D019 Co3Mo / rMS-RPBEl / DOS within ~0.4 eV of E_F: 0.757 states/eV per atom / spin polarisation of the electronic states near the Fermi level: 7.38 % / maximum local spin moment: 0.504 Bohr magnetons
tetragonal N3Y2Zr [I4/mmm], neutral missing Zr atom, 30 atoms per supercell / BEEF-vdW / DOS within ~0.4 eV of E_F: 0.114 states/eV per atom
tetragonal AgCu2Se4Sn [I-42m] / GGA-PBEsol / DOS within ~0.4 eV of E_F: 0.486 states/eV per atom
orthorhombic Al2CoRu [Pmm2], neutral interstitial C, 24 atoms per supercell / GGA-PBEsol / DOS within ~0.4 eV of E_F: 0.444 states/eV per atom
tetragonal Al4V5 [I4/mmm], substitutional Nb impurity at the vanadium site (next to 6 Al and 6 V), 1 in every 15 substituted / r2SCAN+SOC / DOS within ~0.4 eV of E_F: 0.607 states/eV per atom
tetragonal AgMg3Pd12 [P4/mmm] / OFR2 / DOS within ~0.4 eV of E_F: 0.871 states/eV per atom
orthorhombic Cu5Pd6Ta [Cmmm] / HSE / DOS within ~0.4 eV of E_F: 0.253 states/eV per atom
orthorhombic Ca10PbSb5 [Amm2], well-separated dopants / DFT-LDA / DOS within ~0.4 eV of E_F: 0.325 states/eV per atom
CaLaAuGe [F-43m] / GGA-PBEsol / DOS within ~0.4 eV of E_F: 0.330 states/eV per atom
cubic Co7Cr [Fm-3m], substitutional Mn impurity at the Cr site, 1 in every 4 substituted / r2SCAN+rVV10 / DOS within ~0.4 eV of E_F: 0.826 states/eV per atom / spin polarisation of the electronic states near the Fermi level: -19.54 % / total magnetization of the cell: 57.52 Bohr magnetons / maximum local spin moment: 3.413 Bohr magnetons
tetragonal Ir3Ni4 [I4/mmm], neutral interstitial N, 35 atoms per supercell / rev-vdW-DF2 / DOS within ~0.4 eV of E_F: 1.397 states/eV per atom
TiMoAuAl [Pmmm], neutral Al-on-Ti antisite, 32-atom cell / r²SCAN / DOS within ~0.4 eV of E_F: 0.580 states/eV per atom
Ba2Sr2Zn [I4/mmm], Ca substituting for Ba, 10% Ca / GGA-PBEsol / DOS within ~0.4 eV of E_F: 1.161 states/eV per atom
hexagonal NbS6Se2W3 [P-6m2], neutral antisite Se on the W sublattice (site 2 of 2), 36 atoms per supercell / HSE / DOS within ~0.4 eV of E_F: 0.217 states/eV per atom
orthorhombic HfRhSi [Pnma] / r²SCAN / DOS within ~0.4 eV of E_F: 0.581 states/eV per atom
triclinic Au9Mg2 [P-1], neutral missing Mg atom, 33 atoms per supercell / r²SCAN / DOS within ~0.4 eV of E_F: 0.257 states/eV per atom